r²SCAN predicts that diffusion of the N vacancy along the Σ5 (210)[001] symmetric tilt grain boundary in rock-salt ZrN (remark: not checked against measurements) has a ΔE_seg (reference: same defect in bulk ZrN, negative = segregation favored) of 0.06 eV.